Calculations on substitutional Fe on the Si site at the Lomer dislocation core in Si (Fd-3m, #227) (Burgers vector 1/2⟨110⟩, line along ⟨110⟩, glide plane (001), core structure: 5/7 ring, one defect per 15.4 Å of line) with r²SCAN (remark: the crystal between the cell's cores is strongly sheared) yield a nearest-neighbour distance of Fe in the bulk, charge state -1 of 2.37 Å, a net charge on the iron atom from Löwdin population analysis, for the bulk defect with total charge -1 of 0.96 e and a Hirshfeld magnetic moment of Fe in the bulk in charge state -1 of 3.45 μ_B.
With r²SCAN, we obtain for substitutional Fe on the Ga site at the Ga-core 90° Shockley partial in GaAs (F-43m, #216) (Burgers vector 1/6⟨112⟩, line along ⟨110⟩, glide plane (111), core structure: glide set, with the double-period reconstruction, one defect per 16.0 Å of line) a Fe nearest-neighbour distance at the dislocation core (q = -1) of 2.45 Å, a net atomic charge of Fe at the dislocation core from Löwdin population analysis, charge state -1 of 0.96 e, a Hirshfeld-projected atomic moment of iron at the dislocation core for defect charge -1 of 3.36 μ_B, a distance of the lowest-energy site from the dislocation core centre, charge state -1 of 2.7 Å and an excess Voronoi volume of its most stable site in the clean dislocation core, for charge state -1 of 6.9 %.